Relaxed structures from a DFT study of a Ge vacancy near the interface of SiO2 on Si0.75Ge0.25(110) strained to Si

They can include metastable forms and reference structures, such as a clean host or a free molecule. Learned potentials proposed many of the starting structures, and made any amorphous part.

A periodic cell (Ge47H12O146Si256, charge +1, net moment 1 μB), relaxed in HSE06:
461
Lattice="10.8886 11.5491 0 -10.8886 11.5491 0 -0.1192 0.8476 31.2664" pbc="T T T"
Si 1.511 4.088 0.555
Si -2.929 6.077 0.637
Si -9.394 11.864 0.65
Si 1.502 11.866 0.641
Si 1.511 15.638 0.556
Si 2.86 6.031 0.691
Si 1.469 7.897 0.661
Si -8.166 9.874 0.73
Si 2.73 9.876 0.73
Si -2.956 13.707 0.653
Si 7.932 13.711 0.655
Si -2.929 17.626 0.653
Si 2.858 17.585 0.681
Si 1.46 19.446 0.666
Si -4.184 8.033 0.845
Si -2.829 9.937 0.802
Si 8.06 9.933 0.818
Si -4.271 11.767 0.848
Si -7.99 13.744 0.789
Si 2.903 13.748 0.796
Si 6.703 8.03 0.865
Si 6.627 11.767 0.871
Si -4.205 15.679 0.851
Si 6.682 15.682 0.852
Si -0.009 0.291 2.523
Si -1.397 2.194 2.474
Si 0.012 4.113 2.458
Si -1.399 6.016 2.47
Si -0.001 11.843 2.516
Si -1.395 13.742 2.471
Si 0.013 15.663 2.463
Si -1.402 17.563 2.483
Ge 0.009 7.944 2.573
Si -1.356 9.919 2.617
Ge 0.006 19.491 2.583
Si -1.361 21.463 2.633
Si 4.026 6.037 2.727
Si -6.905 9.895 2.712
Si 3.987 9.897 2.717
Si 4.023 17.589 2.718
Ge -5.498 7.986 2.802
Ge 5.388 7.986 2.82
Si -5.545 11.784 2.786
Si 5.343 11.789 2.801
Si -6.839 13.718 2.797
Si 4.049 13.723 2.807
Ge -5.487 15.663 2.824
Ge 5.401 15.668 2.826
Si 1.28 4.145 4.487
Si -2.691 6.033 4.498
Si 1.231 11.807 4.549
Si -2.732 13.728 4.471
Si 8.15 13.731 4.473
Si 1.278 15.701 4.495
Si -2.696 17.579 4.511
Si 2.658 6.033 4.612
Si 1.296 7.932 4.614
Ge -2.706 9.892 4.602
Ge 8.175 9.891 4.619
Si -9.664 11.801 4.553
Si -4.108 11.825 4.617
Si 6.777 11.827 4.632
Ge -8.286 13.729 4.646
Si 2.662 17.586 4.607
Si 1.291 19.479 4.621
Si -4.067 7.933 4.679
Si 6.817 7.93 4.698
Ge -8.252 9.888 4.65
Ge 2.64 9.892 4.654
Ge 2.603 13.739 4.655
Si -4.035 15.662 4.671
Si 6.854 15.67 4.674
Si -0.053 0.218 6.518
Ge -1.435 2.144 6.484
Ge -0.035 4.128 6.483
Si 4.085 6.02 6.505
Si -1.394 6.074 6.466
Si -0.031 7.964 6.548
Si -0.04 11.777 6.515
Ge -1.424 13.701 6.481
Ge -0.026 15.687 6.502
Si -1.4 17.623 6.476
Si 4.072 17.579 6.509
Si -5.461 7.956 6.575
Si 5.425 7.955 6.598
Si -6.814 9.88 6.573
Si -1.377 9.874 6.582
Si 4.08 9.885 6.577
Si -5.43 11.781 6.561
Si 5.452 11.796 6.573
Ge -6.826 13.724 6.594
Ge 4.066 13.745 6.602
Si -5.429 15.663 6.558
Si 5.461 15.682 6.561
Si -0.035 19.512 6.559
Si -1.39 21.415 6.599
Ge -2.776 6.045 8.415
Ge -2.775 17.594 8.433
Si 1.322 4.065 8.468
Ge 2.68 6.018 8.456
Si -4.146 7.992 8.527
Si 1.341 7.987 8.473
Si -8.161 9.847 8.507
Si -2.735 9.87 8.501
Si 2.74 9.865 8.513
Si 8.128 9.873 8.517
Ge -9.582 11.769 8.492
Si -4.092 11.791 8.488
Ge 1.342 11.804 8.476
Si 6.783 11.795 8.502
Si -8.21 13.723 8.531
Si -2.762 13.714 8.466
Si 8.116 13.721 8.47
Si 2.693 13.762 8.544
Si -4.113 15.625 8.48
Si 1.32 15.646 8.493
Si 6.766 15.632 8.495
Ge 2.706 17.587 8.48
Si 1.318 19.529 8.488
Si 6.735 7.984 8.556
Si -1.415 2.149 10.399
Si -0.031 4.06 10.379
Ge -1.356 6.039 10.395
Si 4.121 6.053 10.395
Si 0.025 7.981 10.418
Si -1.364 9.882 10.423
Ge -5.483 11.781 10.436
Si -0.033 11.805 10.444
Si -6.886 13.713 10.447
Si -1.404 13.719 10.391
Ge -5.465 15.619 10.442
Si -0.028 15.623 10.423
Ge -1.373 17.6 10.419
Si 4.072 17.621 10.433
Si -0.005 19.551 10.445
Si -5.459 7.968 10.481
Si 5.414 7.975 10.522
Si -6.861 9.835 10.468
Si 4.027 9.852 10.485
Ge 5.403 11.805 10.46
Si 4.003 13.739 10.476
Ge 5.412 15.659 10.46
Si -1.463 21.381 10.475
Si -0.091 23.306 10.463
Ge 2.515 6.036 12.113
Si -9.561 11.765 12.347
Si -2.756 13.715 12.317
Si 8.139 13.722 12.331
Si 1.296 4.026 12.35
Ge -2.753 6.034 12.385
Si -4.142 7.975 12.434
Si 1.308 8.054 12.439
Si -8.184 9.875 12.414
Ge -2.717 9.877 12.391
Si 2.719 9.916 12.438
Si -4.107 11.811 12.387
Si 1.338 11.807 12.368
Si 6.767 11.811 12.425
Si -8.208 13.682 12.373
Si 2.675 13.732 12.405
Si -4.111 15.619 12.398
Si 1.312 15.644 12.357
Si 6.781 15.62 12.408
Ge -2.792 17.59 12.41
Ge 2.673 17.605 12.356
Si 1.296 19.554 12.41
Ge 8.029 9.789 12.472
Si 6.53 7.845 12.598
Ge -1.336 2.222 14.247
Ge -1.372 13.772 14.247
Si 0.048 4.176 14.312
Si -1.341 6.069 14.294
Si -5.453 11.792 14.303
Si 5.414 11.796 14.336
Si -6.825 13.68 14.27
Si 4.05 13.698 14.312
Si -5.472 15.564 14.28
Si 5.424 15.601 14.317
Si 0.005 15.709 14.3
Si -1.37 17.614 14.316
Ge 4.103 17.6 14.331
Ge 0.008 23.311 14.333
Si -5.456 8.018 14.39
Si -0.02 7.988 14.372
Si -6.851 9.899 14.375
Si -1.395 9.872 14.382
Si 4.002 9.895 14.437
Ge 0.02 11.794 14.361
Si -0.03 19.524 14.361
Si -1.426 21.392 14.385
Si 5.06 7.789 14.629
Si 3.126 6.298 15.912
Si 1.711 4.297 15.997
Ge -2.798 6.067 16.179
Si 8.037 9.89 16.245
Si -4.13 11.824 16.236
Ge 8.214 13.743 16.247
Si -8.085 13.765 16.217
Si 6.764 15.642 16.227
Si -4.173 15.656 16.217
Si 1.459 15.675 16.154
Ge -2.827 17.611 16.2
Ge 1.406 8.001 16.313
Si -2.802 9.909 16.261
Si 6.758 11.829 16.254
Si -9.509 11.876 16.294
Ge -2.7 13.75 16.255
Si 2.791 13.758 16.277
Si 2.742 17.599 16.276
Si -4.194 8.022 16.386
Si 6.636 7.997 16.41
Si -8.16 9.945 16.36
Si 2.692 10.011 16.398
Si 1.341 11.917 16.356
Ge 1.315 19.54 16.364
Si 0.334 4.294 17.911
Si -1.295 5.984 17.985
Si -1.096 2.382 18.053
Si 4.096 6.046 18.071
Si 0.185 15.766 18.066
Si -1.374 17.511 18.051
Si -1.491 21.537 18.143
Si -0.145 7.999 18.197
Si -1.446 9.986 18.154
Si -5.419 11.801 18.197
Si 5.465 11.817 18.219
Si -6.757 13.741 18.177
Si 4.152 13.763 18.217
Si -1.24 13.909 18.181
Si -5.445 15.677 18.189
Si 5.516 15.668 18.211
Si 4.068 17.526 18.207
Si -0.23 19.546 18.24
Si -0.009 23.374 18.201
Si -0.042 11.853 18.273
Si -5.599 7.951 18.368
Si 5.308 7.985 18.405
Si -6.879 9.988 18.371
Si 3.998 10.01 18.394
O -2.03 2.854 19.32
O -2.154 5.558 19.327
O 3.017 6.006 19.305
H -7.697 13.735 19.335
O 1.042 4.341 19.414
H 3.239 13.769 19.396
O -2.267 14.344 19.391
O -2.276 17.088 19.366
O -4.412 11.726 19.495
O 6.457 11.755 19.53
O -4.502 15.705 19.542
O 6.536 15.656 19.509
O 1.042 15.905 19.478
O -2.323 10.098 19.55
O 8.558 10.154 19.552
O -10.037 11.58 19.577
O 0.849 11.618 19.634
O 3.147 17.482 19.562
O -7.76 10.299 19.737
O -4.787 7.684 19.793
O 6.096 7.7 19.833
O 3.125 10.323 19.765
Si -2.782 4.173 19.883
Si -2.936 15.72 19.931
Si 1.944 5.351 20.312
Si -3.433 10.86 20.443
Si 1.926 16.885 20.424
Si 0.32 7.926 20.488
Si 7.453 10.894 20.462
Si 0.292 19.488 20.519
Si -9.119 10.67 20.555
Si 1.765 10.678 20.587
O 1.083 6.561 20.943
O 1.08 9.271 20.973
O 1.051 18.123 20.973
O 1.085 20.822 20.974
H -1.008 7.92 21.123
H -1.019 19.504 21.191
Si -4.761 8.201 21.321
O -4.22 9.723 21.276
O 6.687 9.745 21.299
Si 6.126 8.231 21.354
O -2.535 4.152 21.45
O 2.621 4.549 21.526
O -2.788 11.898 21.497
O 8.106 11.931 21.509
O -2.67 15.724 21.495
O 2.485 16.061 21.679
O -8.947 11.496 21.918
O -6.237 8.234 21.997
O 4.646 8.283 22.017
O 1.943 11.472 21.968
O -3.878 7.231 22.286
O -3.899 18.799 22.324
O -7.819 13.685 22.517
O -5.903 15.515 22.533
O 3.091 13.655 22.581
O 4.947 15.528 22.552
Si 3.355 15.239 22.735
Si -7.504 15.262 22.659
Si -2.136 4.622 22.921
O -1.682 6.181 23.004
Si -3.171 12.377 22.994
Si 7.718 12.406 23.006
O -4.257 13.561 23.002
O 6.624 13.582 23
Si -2.184 16.164 22.951
O -1.716 17.719 23.032
Si -8.805 12.559 23.125
Si 2.078 12.543 23.169
O -0.945 15.264 23.427
O -0.913 3.739 23.465
Si -2.771 7.283 23.487
Si -2.784 18.843 23.516
O 0.716 1.71 23.635
Si -6.425 8.355 23.602
Si 4.459 8.384 23.623
O 0.71 13.264 23.641
Si -4.8 14.955 23.59
Si 6.092 14.986 23.576
O -2.452 8.873 23.663
O -2.457 20.433 23.685
O -3.518 4.41 23.758
O -3.861 11.159 23.761
O 7.037 11.182 23.773
O -1.84 12.81 23.77
O 9.046 12.845 23.781
O -3.528 15.925 23.841
O -7.649 9.319 23.964
O 3.223 9.328 23.996
Si -0.666 2.31 24.185
O 2.943 4.094 24.181
O 4.113 6.909 24.209
O -5.043 8.917 24.243
Si -0.684 13.849 24.173
O 4.105 18.439 24.208
O 5.837 8.953 24.268
O 2.95 15.607 24.267
Si -3.643 9.717 24.407
Si 7.246 9.742 24.424
O -8.173 11.812 24.419
O 2.68 11.807 24.482
H 0.398 9.223 24.845
H 0.407 20.803 24.842
O 0.825 21.663 24.815
O 0.804 10.088 24.868
O -3.046 6.852 25.044
Si -8.466 10.307 24.951
Si 2.4 10.296 24.997
O -5.58 14.807 25.009
O 5.365 14.854 25.026
O -3.054 18.418 25.073
Si -7.025 15.362 25.497
Si 3.917 15.366 25.552
Si 3.597 6.714 25.735
Si 3.61 18.265 25.744
O -0.756 2.551 25.792
O 1.995 6.971 25.846
O -0.779 14.107 25.776
O 2.008 18.514 25.865
O -3.281 9.946 25.962
O 7.611 9.973 25.977
O -0.6 7.159 26.141
O -0.591 18.714 26.147
O -1.824 4.888 26.341
O 3.985 5.237 26.26
Si -2.078 6.481 26.291
O 4.018 16.803 26.297
Si -2.071 18.042 26.308
O -1.819 16.449 26.351
O 2.899 10.047 26.522
O -7.984 10.06 26.484
H -4.215 12.274 26.476
H 6.626 12.275 26.51
O -7.693 14.264 26.46
O 3.294 14.252 26.524
O 4.357 7.839 26.594
O -6.516 7.863 26.573
Si 0.808 7.052 26.937
Si 0.815 18.602 26.948
Si -1.416 3.452 26.962
Si -4.101 10.909 26.99
Si 6.773 10.91 27.015
Si -1.417 15.006 26.958
O 5.34 10.241 27.23
O -5.551 10.276 27.205
Si -6.8 9.29 27.276
Si 4.083 9.267 27.302
O -2.761 7.04 27.64
O 8.148 14.359 27.65
O -2.74 14.367 27.65
O -2.743 18.603 27.661
O -9.497 12.87 27.819
O 1.405 12.873 27.812
O 0.892 5.793 27.914
O 1.015 8.331 27.886
Si -8.231 13.86 27.917
Si 2.677 13.852 27.948
O 0.891 17.346 27.93
O 1.018 19.887 27.891
O -0.395 3.613 28.208
O -0.384 15.155 28.196
O -3.376 10.912 28.431
O 7.504 10.918 28.453
O -0.99 12.046 28.575
O 9.889 12.049 28.59
O 2.193 3.655 28.695
O -1.186 9.45 28.733
O 2.197 15.203 28.706
O -1.19 21.003 28.736
Si 0.811 4.481 28.824
O -7.024 8.892 28.835
O -7.104 13.09 28.788
O 3.765 13.063 28.85
Si 0.813 16.025 28.828
O -3.499 4.959 28.948
O 3.859 8.871 28.86
Si -3.465 6.556 29.002
Si -10.326 12.138 28.989
Si 0.572 12.136 28.978
Si -3.408 14.923 29.018
Si 7.473 14.913 29.014
O -3.472 16.519 28.961
Si -3.449 18.115 29.019
O -4.973 7.143 29.093
Si 0.377 9.2 29.067
O 1.138 10.627 29.145
Si -1.935 10.836 29.101
Si 8.948 10.836 29.115
O -4.932 14.427 29.114
O 5.954 14.399 29.113
O -4.961 18.692 29.108
Si 0.372 20.752 29.073
O 1.132 22.179 29.155
Si -6.128 7.994 29.847
Si 4.767 7.981 29.867
Si -6.081 13.639 29.909
Si 4.812 13.629 29.937
O -2.58 6.99 30.303
O -2.561 14.473 30.336
O 8.322 14.477 30.337
O -2.57 18.551 30.322
O 0.574 4.859 30.379
O -10.202 12.886 30.421
O 0.693 12.882 30.412
O 0.567 16.395 30.384
O 0.504 8.523 30.526
O 0.495 20.072 30.53
O 3.785 6.974 30.674
O -2.04 10.92 30.705
O 8.849 10.911 30.721
O 3.77 18.545 30.655
O -5.38 12.473 30.782
O 5.512 12.466 30.812
O -5.381 8.995 30.869
O 5.504 8.989 30.89
H -7.331 10.746 30.866
H 3.568 10.745 30.869
O -6.912 14.594 30.914
O 3.997 14.606 30.936
H -5.306 16.566 31.009
H 5.581 16.572 31.009

A periodic cell (Ge47H12O146Si256), relaxed in HSE06:
461
Lattice="10.8886 11.5491 0 -10.8886 11.5491 0 -0.1192 0.8476 31.2664" pbc="T T T"
Si 1.513 4.08 0.56
Si -2.923 6.068 0.64
Si 1.507 11.856 0.647
Si -2.949 13.698 0.649
Si 1.512 15.629 0.555
Si 2.863 6.023 0.693
Si 1.47 7.888 0.669
Si -8.162 9.866 0.733
Si 2.734 9.865 0.737
Si -9.393 11.855 0.655
Si 7.936 13.701 0.656
Si -2.925 17.616 0.654
Si 2.86 17.576 0.682
Si 1.462 19.437 0.669
Si -4.179 8.023 0.85
Si -2.823 9.927 0.807
Si 8.061 9.923 0.821
Si -4.264 11.757 0.848
Si -7.988 13.735 0.791
Si 2.906 13.74 0.798
Si -4.201 15.668 0.845
Si 6.705 8.019 0.868
Si 6.626 11.758 0.868
Si 6.687 15.673 0.855
Si -0.005 0.277 2.527
Si -1.395 2.181 2.477
Si 0.018 4.098 2.464
Si -1.393 6.002 2.474
Si 0.007 11.828 2.521
Si -1.388 13.727 2.469
Si 0.018 15.65 2.464
Si -1.398 17.55 2.483
Ge 0.017 7.929 2.586
Si -1.349 9.903 2.623
Ge 0.009 19.48 2.585
Si -1.36 21.451 2.636
Si 4.028 6.022 2.728
Si -6.898 9.883 2.713
Si 3.992 9.882 2.723
Si 4.028 17.576 2.718
Ge -5.492 7.973 2.806
Ge 5.393 7.97 2.824
Si -5.537 11.771 2.786
Si 5.347 11.775 2.801
Si -6.835 13.702 2.797
Si 4.054 13.711 2.808
Ge -5.483 15.648 2.814
Ge 5.408 15.656 2.83
Si 1.288 4.126 4.492
Si -2.683 6.017 4.504
Si -2.723 13.709 4.469
Si 8.154 13.715 4.478
Si 1.285 15.686 4.496
Si -2.692 17.563 4.509
Si 2.669 6.012 4.618
Si 1.305 7.911 4.628
Ge -2.694 9.872 4.612
Ge 8.175 9.874 4.622
Si -9.659 11.783 4.556
Si -4.097 11.804 4.619
Si 1.244 11.787 4.553
Si 6.779 11.812 4.635
Ge -8.276 13.708 4.65
Si 2.67 17.571 4.61
Si 1.298 19.465 4.622
Si -4.06 7.916 4.682
Si 6.819 7.912 4.705
Ge -8.243 9.872 4.652
Ge 2.65 9.871 4.663
Ge 2.612 13.724 4.66
Si -4.028 15.643 4.656
Si 6.86 15.655 4.678
Ge -1.429 2.128 6.488
Ge -0.024 4.108 6.489
Si 4.084 5.995 6.518
Si -1.383 6.054 6.471
Si 10.837 11.747 6.518
Si -0.023 11.75 6.52
Ge -1.406 13.672 6.474
Si -5.423 15.641 6.536
Ge -0.021 15.668 6.502
Si -1.393 17.606 6.473
Si 4.08 17.562 6.514
Si -5.447 7.937 6.582
Si -0.012 7.939 6.572
Si 5.425 7.929 6.606
Si -1.36 9.846 6.591
Si -6.803 9.859 6.576
Si 4.085 9.864 6.592
Si -5.409 11.752 6.569
Si 5.456 11.777 6.58
Ge -6.811 13.695 6.596
Ge 4.074 13.73 6.609
Si 5.472 15.667 6.57
Si -0.031 19.495 6.557
Si -1.39 21.396 6.602
Ge -2.747 6.026 8.432
Si -4.086 15.588 8.435
Ge -2.773 17.572 8.425
Si 1.334 4.049 8.467
Ge 2.711 5.988 8.486
Si 1.361 7.948 8.5
Si -4.124 7.967 8.533
Si -8.158 9.827 8.505
Si -2.688 9.828 8.531
Si 2.748 9.837 8.532
Si 8.119 9.845 8.517
Ge -9.58 11.749 8.49
Si -4.06 11.747 8.495
Ge 1.352 11.78 8.489
Si 6.788 11.778 8.509
Si -8.205 13.701 8.526
Si -2.742 13.679 8.455
Si 8.126 13.701 8.479
Si 1.323 15.627 8.495
Si 6.782 15.617 8.502
Ge 2.71 17.569 8.482
Si 1.319 19.509 8.487
Si 6.727 7.957 8.57
Si 2.697 13.742 8.55
Si -1.393 2.145 10.4
Si 0.011 4.039 10.399
Ge -1.31 6.02 10.404
Si 4.099 5.997 10.43
Ge -5.477 11.762 10.425
Si -6.876 13.695 10.437
Si -1.406 13.697 10.396
Ge -5.444 15.603 10.365
Si -0.032 15.603 10.422
Ge -1.383 17.58 10.421
Si 4.079 17.603 10.433
Si -0.013 19.531 10.44
Si -5.448 7.948 10.48
Si 0.146 7.909 10.516
Si 5.399 7.921 10.535
Si -6.853 9.814 10.463
Si -1.289 9.809 10.455
Si 4.037 9.822 10.507
Si -0.027 11.779 10.458
Ge 5.405 11.781 10.468
Si 4.01 13.72 10.481
Ge 5.42 15.642 10.462
Si -1.477 21.357 10.475
Si -0.105 23.278 10.451
Si 1.369 4.039 12.327
Si -9.574 11.72 12.324
Si -8.244 13.633 12.339
Si -2.78 13.717 12.31
Si 8.153 13.717 12.329
Ge -2.727 6.027 12.383
Si -4.125 7.964 12.43
Si -8.188 9.845 12.402
Ge -2.695 9.863 12.384
Si -4.096 11.792 12.373
Si 1.345 11.764 12.38
Si 6.774 11.81 12.43
Si 2.675 13.702 12.407
Si -4.154 15.612 12.351
Si 1.308 15.618 12.355
Si 6.797 15.618 12.406
Ge -2.821 17.579 12.405
Ge 2.67 17.581 12.35
Si 1.291 19.529 12.402
Ge 3.014 5.769 12.545
Si 1.521 7.837 12.516
Ge 8.013 9.773 12.477
Si 2.723 9.852 12.466
Si 6.5 7.835 12.628
Si -5.779 15.784 14.025
Ge -1.313 2.236 14.238
Si -6.841 13.706 14.206
Ge -1.4 13.781 14.243
Si 0.09 4.177 14.28
Si -1.309 6.068 14.291
Si -5.462 11.818 14.275
Si 5.425 11.814 14.346
Si 4.055 13.709 14.311
Si 5.43 15.611 14.31
Si -0.012 15.711 14.29
Si -1.393 17.616 14.309
Ge 4.107 17.61 14.321
Si -0.042 19.52 14.349
Ge 0.007 23.308 14.317
Si -5.453 8.032 14.378
Si 0.044 7.968 14.352
Si -1.362 9.847 14.365
Si -6.853 9.915 14.359
Ge 0.003 11.802 14.361
Si -1.43 21.395 14.381
Si 4.011 9.922 14.454
Si 5.038 7.814 14.699
Si 1.728 4.34 15.99
Si 3.119 6.367 15.986
Si -4.381 15.778 16.041
Si 1.453 15.69 16.136
Ge -2.788 6.086 16.163
Si -2.797 9.926 16.232
Si -4.141 11.843 16.205
Si -8.085 13.791 16.171
Ge 8.235 13.769 16.238
Ge -2.833 13.856 16.189
Si 6.776 15.661 16.215
Ge -2.887 17.631 16.176
Ge 1.386 8.036 16.345
Si 8.049 9.926 16.251
Si -8.164 9.96 16.345
Si -9.506 11.897 16.273
Si 6.771 11.863 16.26
Si 2.787 13.776 16.271
Si 2.74 17.612 16.26
Ge 1.312 19.553 16.346
Si -4.192 8.038 16.374
Si 6.639 8.055 16.432
Si 2.684 10.038 16.402
Si 1.333 11.939 16.35
Si 0.347 4.327 17.903
Si -1.079 2.411 18.046
Si -1.299 6.002 17.978
Si 0.159 15.786 18.03
Si -1.406 17.524 18.014
Si 4.065 6.1 18.128
Si -1.467 10.007 18.14
Si -6.766 13.764 18.133
Si -1.306 13.954 18.118
Si -5.497 15.728 18.123
Si -1.479 21.57 18.142
Si -0.171 8.025 18.207
Si -5.429 11.821 18.17
Si 5.468 11.84 18.219
Si -0.08 11.887 18.238
Si 4.153 13.785 18.208
Si 5.522 15.684 18.194
Si 4.065 17.535 18.191
Si -0.25 19.556 18.208
Si 0.006 23.402 18.19
Si -5.604 7.964 18.354
Si 5.312 8.02 18.42
Si -6.882 10.003 18.355
Si 3.987 10.043 18.395
O -2.02 2.868 19.317
O -2.154 5.571 19.324
H -7.708 13.749 19.291
O 1.058 4.397 19.406
O 3.036 6.083 19.406
H 3.244 13.8 19.392
O -2.249 14.37 19.401
O -4.486 15.724 19.426
O -2.257 17.113 19.368
O -2.348 10.125 19.534
O -4.435 11.752 19.483
O 6.452 11.773 19.538
O 6.538 15.666 19.497
O 1.006 15.917 19.454
O 3.138 17.468 19.544
O 8.565 10.183 19.552
O -10.017 11.616 19.568
O 0.796 11.671 19.62
O -7.755 10.307 19.732
O 3.089 10.379 19.747
O -4.8 7.694 19.787
O 6.107 7.733 19.845
Si -2.781 4.184 19.873
Si -2.947 15.747 19.898
Si 1.923 5.4 20.346
Si -3.457 10.883 20.427
Si 1.906 16.886 20.397
Si 0.282 7.962 20.495
Si -9.119 10.68 20.538
Si 7.457 10.916 20.462
Si 0.277 19.492 20.487
Si 1.723 10.725 20.561
O 1.046 18.134 20.949
O 1.069 20.833 20.933
O 1.036 6.596 20.97
O 1.048 9.314 20.955
H -1.039 7.972 21.144
H -1.026 19.51 21.174
Si -4.772 8.217 21.311
O -4.239 9.742 21.263
O 6.7 9.77 21.313
O -2.544 4.16 21.444
Si 6.125 8.262 21.361
O -2.813 11.914 21.488
O 8.108 11.953 21.513
O -2.758 15.764 21.477
O 2.566 4.574 21.565
O 2.457 16.059 21.66
O -8.953 11.486 21.918
O -6.244 8.247 21.996
O 4.642 8.32 22.02
O 1.907 11.505 21.952
O -3.886 7.25 22.281
O -3.917 18.82 22.338
O -7.848 13.694 22.515
O -5.937 15.522 22.534
O 4.928 15.546 22.54
O 3.082 13.666 22.586
Si -7.539 15.271 22.668
Si 3.336 15.254 22.722
Si -2.149 4.631 22.913
Si -2.229 16.178 22.926
O -1.693 6.191 22.998
Si -3.191 12.386 22.987
Si 7.702 12.423 23.005
O -4.274 13.573 23
O 6.603 13.595 22.988
O -1.738 17.726 23.024
Si -8.825 12.557 23.118
Si 2.056 12.561 23.16
O -0.994 15.261 23.383
O -0.927 3.749 23.465
Si -2.779 7.296 23.481
Si -2.793 18.858 23.518
O 0.691 1.704 23.623
Si -6.43 8.364 23.6
Si 4.453 8.402 23.625
O 0.691 13.291 23.628
Si -4.826 14.965 23.584
Si 6.073 15.001 23.561
O -3.534 4.421 23.747
O -2.46 8.886 23.66
O -2.464 20.447 23.689
O -3.883 11.167 23.754
O 7.023 11.198 23.774
O -1.858 12.806 23.767
O 9.017 12.866 23.797
O -3.559 15.943 23.838
O -7.653 9.329 23.968
O 3.213 9.34 24.001
Si -0.68 2.32 24.183
O 2.919 4.091 24.197
O 4.108 6.923 24.205
O -5.049 8.923 24.247
Si -0.711 13.863 24.151
O 4.099 18.448 24.205
O 5.828 8.97 24.279
O 2.933 15.627 24.255
Si -3.652 9.729 24.403
Si 7.238 9.759 24.425
O -8.193 11.82 24.42
O 2.649 11.817 24.473
O 0.819 21.659 24.825
H 0.388 9.22 24.872
O 0.791 10.087 24.878
H 0.406 20.797 24.859
O -3.047 6.863 25.04
Si -8.473 10.313 24.955
Si 2.385 10.307 24.999
O -5.597 14.808 25.008
O 5.347 14.865 25.011
O -3.058 18.432 25.076
Si -7.036 15.366 25.504
Si 3.9 15.374 25.539
Si 3.593 6.723 25.73
Si 3.602 18.271 25.739
O -0.751 2.562 25.791
O 1.99 6.973 25.843
O -0.794 14.129 25.753
O 2 18.519 25.859
O -3.281 9.962 25.955
O 7.609 9.991 25.977
O -0.602 7.161 26.146
O -0.595 18.722 26.151
O -1.831 4.892 26.34
O 3.983 5.246 26.257
Si -2.083 6.487 26.288
O 4.004 16.807 26.291
Si -2.077 18.052 26.309
O -1.828 16.459 26.351
O -7.983 10.069 26.487
O 2.894 10.06 26.523
H -4.222 12.281 26.488
H 6.625 12.287 26.529
O -7.696 14.269 26.473
O 3.279 14.256 26.509
O 4.348 7.849 26.592
O -6.525 7.865 26.573
Si 0.808 7.051 26.939
Si -1.424 15.015 26.949
Si 0.812 18.606 26.948
Si -1.417 3.459 26.962
Si -4.101 10.914 26.992
Si 6.77 10.918 27.021
O 5.336 10.249 27.228
O -5.548 10.273 27.205
Si -6.801 9.293 27.278
Si 4.078 9.277 27.302
O -2.766 7.042 27.638
O -2.741 14.368 27.643
O 8.149 14.359 27.648
O -2.749 18.61 27.663
O -9.501 12.869 27.825
O 1.404 12.871 27.812
O 0.898 5.789 27.913
O 1.019 8.328 27.89
Si -8.234 13.858 27.928
Si 2.675 13.853 27.939
O 0.89 17.347 27.928
O 1.021 19.888 27.891
O -0.398 3.62 28.209
O -0.384 15.157 28.182
O -3.371 10.91 28.431
O 7.502 10.911 28.459
O -0.987 12.043 28.578
O 9.886 12.044 28.593
O 2.189 3.652 28.707
O -1.182 9.447 28.732
O 2.197 15.204 28.697
O -1.188 20.998 28.735
Si 0.81 4.482 28.83
O -7.021 8.893 28.837
O -7.105 13.084 28.793
O 3.772 13.067 28.834
Si 0.812 16.024 28.823
O -3.494 4.958 28.945
O 3.861 8.876 28.86
Si -3.466 6.554 29.003
Si -10.329 12.135 28.994
Si 0.575 12.133 28.981
Si -3.409 14.92 29.013
Si 7.475 14.912 29.015
O -3.474 16.516 28.951
Si -3.454 18.113 29.019
O -4.975 7.138 29.09
Si 0.38 9.197 29.072
O 1.141 10.624 29.144
Si -1.932 10.832 29.104
Si 8.948 10.829 29.119
O -4.932 14.421 29.109
O 5.955 14.4 29.111
O -4.966 18.688 29.105
Si 0.374 20.749 29.076
O 1.131 22.177 29.156
Si -6.127 7.99 29.849
Si 4.764 7.979 29.867
Si -6.078 13.632 29.912
Si 4.813 13.626 29.932
O -2.58 6.987 30.302
O -2.559 14.469 30.328
O 8.324 14.472 30.335
O -2.572 18.545 30.32
O 0.572 4.86 30.383
O -10.206 12.88 30.426
O 0.699 12.876 30.415
O 0.568 16.388 30.38
O 0.505 8.521 30.53
O 0.498 20.066 30.531
O 3.779 6.971 30.668
O -2.037 10.911 30.707
O 8.852 10.901 30.724
O 3.769 18.54 30.652
O -5.373 12.466 30.78
O 5.514 12.462 30.804
O -5.375 8.987 30.871
O 5.507 8.98 30.891
H -7.332 10.738 30.865
H 3.57 10.733 30.874
O -6.909 14.587 30.916
O 3.993 14.598 30.93
H -5.293 16.556 30.993
H 5.587 16.563 31.011
